With B2GP-PLYP-D3(BJ)//ωB97X-D3(BJ), we obtain for the gas-phase reaction of As(OH) with a free electron to produce As and the OH⁻ anion (remark: not checked against measurements) a thermochemical threshold E_th(0 K) of 1.46 eV. With HSE06 on r2SCAN geometries, we obtain for an O atom (bonded to 2 In and 1 Ga; 2.85 Å from the defect) at an O vacancy (charge 0; the missing O was bonded to 3 In and 1 Zn; nearest metals In at 1.8 Å, Zn at 1.8 Å, In at 2.5 Å, In at 3.1 Å and Zn at 3.6 Å) in amorphous phase of In-Ga-Zn-O with 4:2:3 cation stoichiometry (remark: such values missed their lab check; a learned potential made the glass) an electric quadrupole coupling constant C_Q of the O-17 nucleus of 4.59 MHz. With LAK on r2SCAN geometries, we obtain for a Zn atom (bonded to 5 O; to 6 O without the defect; 2.55 Å from the defect) at an O vacancy holding one H (charge -1; as H on metal; the missing O was bonded to 4 In; nearest metals Ga at 1.7 Å, In at 1.7 Å, In at 1.8 Å, In at 3.2 Å and Zn at 3.6 Å) in amorphous phase of In-Ga-Zn-O with 4:1:1 cation stoichiometry (remark: such values missed their lab check; a learned potential made the glass; it may ionize in a larger cell; metals trap two of the electrons, and in HSE06 such forms are almost never as stable as charge +1) a ⁶⁷Zn quadrupole coupling C_Q (eQV_zz/h) of 18.4 MHz. Calculations on the gas-phase reaction SnMe3(OiPr) → SnMe3 + OiPr with ωB97M(2)//PBE0-D3(BJ) (remark: not checked against measurements) yield a bond dissociation energy at 298 K (as an enthalpy) of 357.0 kJ mol⁻¹. Calculations on amorphous HfO2 with 6.7 OH per nm², after adsorbing 0.8 HF per nm² (1.20 nm² cell) with r2SCAN+rVV10 (remark: a rebuilt layer, which a real surface needn't reach; one patch of a glass that a learned potential made) yield a Bader charge state (average net charge) of newly added F attached to 1 Hf of -0.77 e and a d(F-Hf), mean for added F bonded to 1 Hf of 1.981 angstrom. With r2SCAN+rVV10//rev-vdW-DF2, we obtain for the reaction cyclo[CH2CH2CH2CHCHCH]* → chd* + H* on Al-terminated RuAl(100) (chd: 1,3-cyclohexadiene) (remark: the same calculation in rev-vdW-DF2 missed its lab check) a forward activation barrier from the adsorbed reactant of 1.22 eV. With PBE0-D3(BJ)//ωB97X-D3(BJ), we obtain for gas-phase abstraction from Al(CH3)2Cl by SiCl3 to form Al(CH3)2 and SiCl4 a ΔH of reaction at 298 K of 56.6 kJ mol⁻¹. With r2SCAN-D4//PBE0-D3(BJ), we obtain for the gas-phase reaction Ta(SiMe3)Cl4 → TaCl4 + SiMe3 (remark: not checked against measurements) a bond dissociation energy at 298 K (as an enthalpy) of 187.0 kJ mol⁻¹. Calculations on the reaction [C5H4N]* + HfCp(NMe2)3 → NMe2* + [C5H4N]Hf(C5H5)(NMe2)2* (HfCp(NMe2)3 = (cyclopentadienyl)tris(dimethylamido)hafnium) at a full inhibitor layer of pyridine (bound by pyridine → C5H4N* + ½ H2; 4.7 per nm²) on bare Cu(111) (1.48 nm² cell) with r2SCAN+rVV10 (remark: not checked against measurements; from a constrained structure, not a true saddle) yield a ΔE_TS (vs. separated reactants) of 5.23 eV and an energy barrier with respect to the adsorbed state of 5.88 eV. Calculations on t-Hf0.5Zr0.5O2:La (P42/nmc) with 12.5% La on the cation sublattice and 3.12% charge-compensating V_O on the O sublattice (clamped to the polar phase's (001) plane at -2% biaxial strain, in its own lowest orientation, one quasi-random Hf14Zr14La4O62 cell) with r2SCAN+rVV10 (remark: not checked against measurements; the tetragonal cell is distorted, and is tetragonal only on average) yield a calculated E_gap (counting any defect levels) of 4.31 eV. With LAK on r2SCAN geometries, we obtain for a Zn atom (bonded to 5 O at 1.92 to 2.28 Å) in amorphous In-Ga-Zn oxide (In:Ga:Zn = 3:1:1) (defect-free, quenched sample 1) (remark: such values missed their lab check; a learned potential made the glass) a ⁶⁷Zn quadrupole coupling C_Q (eQV_zz/h) of -21.6 MHz. With r2SCAN+rVV10, we obtain for wurtzite GaN with Ge on 6.25% of the cation sites and compensating vacancies on 2.08% of the cation sites (stress-free, one quasi-random Ga44Ge3N48 cell, lowest unconstrained path found for polarization reversal in 48 formula units) (remark: not checked against measurements) a switching barrier E_b of 101.7 meV per formula unit. With r²SCAN, we obtain for He_i migration in TiSi2 [Fddd] (remark: not checked against measurements) a 3D migration energy barrier E_m without zero-point correction of 0.25 eV and an activation barrier for 3D migration including zero-point vibrational energy of 0.21 eV. With scalar-relativistic r2SCAN, we obtain for an isolated pair of neutral K and Nb atoms (lowest electronic state found, spin-unrestricted) an expectation value of the total spin-squared operator S² at r = 0.25 Å of 6.04, an expectation value of the total spin-squared operator S² at r = 0.3 Å of 12, an expectation value of the total spin-squared operator S² at r = 0.35 Å of 1.50, an expectation value of the total spin-squared operator S² at r = 0.4 Å of 2.08, an expectation value of the total spin-squared operator S² at r = 0.45 Å of 2.09 and an expectation value of the total spin-squared operator S² at r = 0.5 Å of 2.05. With HSE06, we obtain for a single O atom adsorbed on free-standing puckered SnSe monolayer (remark: the same atoms are lower as another defect; such sites, shapes and spins missed their lab check) a net magnetic moment from spin at q = -2 of 0.0 Bohr magnetons, a shortest O–Sn bond length, charge state -2 of 1.99 angstrom, an O height above the top atomic layer in charge state -2 of 1.19 angstrom and a Bader charge of the O atom in charge state -2 of -1.30 e. With r2SCAN+rVV10 with spin–orbit coupling, we obtain for the Au adatom defect in free-standing monolayer MoS2 (2H phase) (remark: such values missed their lab check) a charge-state transition level (1+/0) referenced to the VBM of 0.37 eV, a donor ionization energy (1+/0) of 1.35 eV, a CTL (+1/0) w.r.t. vacuum of -5.75 eV, an acceptor ionization energy (0/1-) of 1.83 eV, a charge-state transition level (0/1-) under the CBM of -0.10 eV and a CTL (0/-1) w.r.t. vacuum of -4.29 eV.